{"formula": "monoclinic HfO2", "sg": "P21/c", "case": "Pd on Hf's site, charge +1, spin 1/2, about C1 symmetry, nucleus: Hf with 7 O at 2.03 to 2.33 Å, 2.33 Å from the atom with the most spin", "xc": "DD-PBE0 on HSE06 geometries", "remark": "hardly checked against measurements for such a metal; the isotropic part lacks core polarization", "isotropic ¹⁷⁷Hf hyperfine coupling a [MHz]": -12.2, "axial ¹⁷⁷Hf hyperfine coupling b (A∥ = a + 2b) [MHz]": -0.58}